r2SCAN meta-GGA run on AuRbF6 [R-3, no. 148] finished: mean atomic volume = 15.9 Å^3/atom